r²SCAN molecular dynamics run on pristine Si(100) in the p(2×2) buckled-dimer reconstruction after an uptake of 5.1 HBr nm⁻², recoil ejection of SiH2 from the surface, 6.18 eV of recoil energy imparted along the outward normal to the entire SiH2 moiety, attached via 2 Si–Si bonds with its Si lying 2.05 Å beneath the topmost atom, 1.18 nm² simulation cell, 0 K, single run finished: vertical displacement of SiH2 at 139.02 fs = 3.52 Å